DFT results

r2SCAN+rVV10 on rescaled r2SCAN geometries run on ScAl (Pm-3m, No. 221), one O atom captured by the Al monovacancy, oxygen with 1 Al and 4 Sc in its coordination shell (remark: not checked against measurements) finished: interstitial O–vacancy binding energy without zero-point correction (positive = attractive) = 0.62 eV, zero-point-corrected vacancy binding energy E_bind of interstitial O (ZPE from r2SCAN, positive when binding is favorable) = 0.62 eV
transition-state theory on RPBE with r2SCAN+rVV10's prefactor run on a single Ir adatom on Cu(110) (remark: the same calculation in r2SCAN+rVV10 missed its lab check on barriers; the adatom is metastable, as it's lower once it enters or rearranges the surface) finished: k_hop per path along the easiest direction (T = 25 °C) = 14000 s⁻¹, k_hop per path along the easiest direction (T = 100 °C) = 630000 s⁻¹, k_hop per path along the easiest direction (T = 250 °C) = 4.7e+07 s⁻¹, k_hop per path along the easiest direction (T = 400 °C) = 5.1e+08 s⁻¹